{"compound": "Au2Ga5", "system": "(001)-cut slab, thickness: approx. 10 Å, indexing: ordered cell", "method": "HISS", "work function [eV]": 4.3}